{"formula": "zinc-blende carborundum", "case": "substitutional Fe impurity at the Si site, neutral", "xc": "PBEsol", "remark": "from a small supercell, whose images affect the defect strongly", "Fe self-force constant (same in all directions) [eV/Å²]": 21.7}